Calculated properties

[HSE06 hybrid DFT] HfZrO4 [Pc], Al on Hf's site next to F on O's site, polar orthorhombic phase, Hf and Zr in alternate (001) planes, charge +1, spin 1/2, on the O site with 2 Hf and 1 Zr at a mean 2.11 Å, about C1 symmetry, nucleus: F with 1 Hf at 2.08 Å and 1 Zr at 2.21 Å, part of the defect, 2.61 Å from the atom with the most spin (remark: a lower, rearranged state exists; in a test radical the isotropic part was over 25% off the all-electron value): isotropic ¹⁹F hyperfine coupling constant = 3.68 MHz, ¹⁹F axial hyperfine parameter (A∥ − a_iso)/2 = 12.7 MHz
[DD-PBE0 on HSE06 geometries] alpha-Al2O3 [R-3c], C on Al's site next to F on O's site, charge +3, spin 1/2, about C1 symmetry, nucleus: F with 2 Al at 1.86 to 1.87 Å, part of the defect, 2.78 Å from the atom with the most spin: isotropic ¹⁹F hyperfine coupling constant = -4.26 MHz, ¹⁹F axial hyperfine parameter (A∥ − a_iso)/2 = 2.84 MHz, N↑ − N↓ in the atom's Voronoi cell = -0.001 electrons
[PBEsol on HSE06 geometries] hafnon (HfSiO4), F_O-N_O pair, charge +1, spin 1/2, about Cs symmetry, nucleus: F with 1 Si at 1.66 Å and 2 Hf at 2.31 to 2.61 Å, part of the defect, 2.58 Å from the atom with the most spin (remark: in a test radical the isotropic part was over 25% off the all-electron value): isotropic ¹⁹F hyperfine coupling constant = -14.4 MHz, ¹⁹F axial hyperfine parameter (A∥ − a_iso)/2 = 2.05 MHz
[PBEsol on HSE06 geometries] zircon-type ZrSiO4, F_O-P_Si pair, charge +1, spin 1/2, about Cs symmetry, nucleus: F with 2 Zr at 2.09 to 2.23 Å and 1 O at 2.40 Å, part of the defect, 2.65 Å from the atom with the most spin (remark: this charge is never the stable one; in a test radical the isotropic part was over 25% off the all-electron value): isotropic ¹⁹F hyperfine coupling constant = 1.18 MHz, ¹⁹F axial hyperfine parameter (A∥ − a_iso)/2 = 2.86 MHz
[DD-PBE0 on HSE06 geometries] beta-Ga2O3 [C2/m, No. 12], F_O-Fe_Ga pair, charge 0, spin 2, on the O site with 3 Ga at a mean 1.91 Å and the Ga site with 6 O at a mean 2.00 Å, about C1 symmetry, nucleus: F with 2 Ga at 1.90 to 2.13 Å and 1 Fe at 2.26 Å, part of the defect, 2.26 Å from the atom with the most spin: isotropic ¹⁹F hyperfine coupling constant = 61.1 MHz, ¹⁹F axial hyperfine parameter (A∥ − a_iso)/2 = 12.6 MHz, N↑ − N↓ in the atom's Voronoi cell = 0.028 electrons
[DD-PBE0 on HSE06 geometries] m-HfO2, F_O-Ti_Hf pair, charge -1, spin 1, on the O site with 3 Hf at a mean 2.08 Å, about C1 symmetry, nucleus: F with 2 Hf at 2.10 to 2.22 Å and 1 Ti at 2.22 Å, part of the defect, 2.22 Å from the atom with the most spin: isotropic ¹⁹F hyperfine coupling constant = -0.14 MHz, ¹⁹F axial hyperfine parameter (A∥ − a_iso)/2 = 5.45 MHz, N↑ − N↓ in the atom's Voronoi cell = 0.039 electrons
[DD-PBE0 on HSE06 geometries] monoclinic ZrO2, F_O-La_Zr pair, charge +1, spin 1/2, on the O site with 3 Zr at a mean 2.09 Å, about C1 symmetry, nucleus: F with 2 Zr at 2.10 to 2.25 Å and 1 La at 2.32 Å, part of the defect, 3.11 Å from the atom with the most spin (remark: a lower, rearranged state exists): isotropic ¹⁹F hyperfine coupling constant = -0.13 MHz, ¹⁹F axial hyperfine parameter (A∥ − a_iso)/2 = 1.28 MHz, N↑ − N↓ in the atom's Voronoi cell = 0.000 electrons
[HSE06 hybrid DFT] cubic Y2O3 [Ia-3], F on O's site next to N on O's site, charge +1, spin 1/2, about C1 symmetry, nucleus: F with 4 Y at 2.33 to 2.53 Å, part of the defect, 2.96 Å from the atom with the most spin (remark: in a test radical the isotropic part was over 25% off the all-electron value): isotropic ¹⁹F hyperfine coupling constant = -2.29 MHz, ¹⁹F axial hyperfine parameter (A∥ − a_iso)/2 = 3.05 MHz
[r2SCAN on HSE06 geometries] diamond-cubic Ge, V_Ge-F_i pair, at the measured lattice, charge 0, spin 1/2, about Cs symmetry, nucleus: F with 1 Ge at 1.81 Å, part of the defect, 2.8 Å from the atom with the most spin (remark: sensitive to the k-mesh; in a test radical the isotropic part was over 25% off the all-electron value): isotropic ¹⁹F hyperfine coupling constant = 159 MHz, ¹⁹F axial hyperfine parameter (A∥ − a_iso)/2 = 35.3 MHz